Calculated properties

Nb5Pt (space group Cmmm); PBEsol; formation energy per atom: -0.25 eV/atom
Y8Co3CuS4 (space group Cm); MACE-MPA-0 (machine-learned potential); formation energy per atom: -1.12 eV/atom
MgCd4Se5 (space group Cm); r2SCAN; formation energy per atom: -0.90 eV/atom
NaHClBr (space group Cm); HSE06; formation energy per atom: -1.12 eV/atom
Zr2VN3 (space group Immm); LDA (remark: doubtful: it includes the strain energy of another functional's geometry); formation energy per atom: -2.05 eV/atom
Cd4Hg3ZnS8 (space group Pm); LDA (remark: doubtful: it includes the strain energy of another functional's geometry); formation energy per atom: -0.52 eV/atom
Pd4NiIn5 (space group P4/mmm); HSE06 (remark: doubtful: it includes the strain energy of another functional's geometry); formation energy per atom: -0.61 eV/atom
chalcopyrite AgAlSe2 (space group I-42d); optB86b-vdW; formation energy per atom: -0.59 eV/atom
Ga3Al2AsP3Sb (space group C2); HSE06; formation energy per atom: -0.47 eV/atom
AsPN2F4 (space group Cm); rVV10; formation energy per atom: -1.33 eV/atom
NbV3B4 (space group Cm); r2SCAN-L (remark: doubtful: it includes the strain energy of another functional's geometry); formation energy per atom: -0.78 eV/atom
V7Ge (space group I4/mmm); TM (remark: doubtful: it includes the strain energy of another functional's geometry); formation energy per atom: -0.17 eV/atom
Sr2AuN (space group R-3m); r2SCAN; formation energy per atom: -0.75 eV/atom
Hf5Ga (space group Cmmm); PET-MAD-S 1.6 (machine-learned potential); formation energy per atom: -0.13 eV/atom
NaTaBr6 (space group C2/m), atomically thin sheet, 1 monolayer; rVV10; formation energy per atom: -1.26 eV/atom
Rb2AgAuH6 (space group I4/mmm); WC (remark: doubtful: it includes the strain energy of another functional's geometry); formation energy per atom: -0.12 eV/atom
ZrTi2N4 (space group Cmcm); LDA (remark: doubtful: it includes the strain energy of another functional's geometry); formation energy per atom: -1.88 eV/atom
Ti4AuAsN2 (space group P-6m2); rev-vdW-DF2 (remark: doubtful: it includes the strain energy of another functional's geometry); formation energy per atom: -1.33 eV/atom
ScPoBr (space group Pmmn); r2SCAN+D3(BJ); formation energy per atom: -1.57 eV/atom
VRu2Si (space group P4_2/mmc); PBEsol; formation energy per atom: -0.53 eV/atom
Sc2AsTe (space group R-3m); PET-OMat-S (machine-learned potential); formation energy per atom: -1.31 eV/atom
CaPd4In2 (space group I4/mcm); PET-OMat-S (machine-learned potential); formation energy per atom: -0.61 eV/atom
SrAl2Te4 (space group I422); HSE06; formation energy per atom: -0.99 eV/atom
YCoNi3Sn6 (space group Cm); r2SCAN; formation energy per atom: -0.23 eV/atom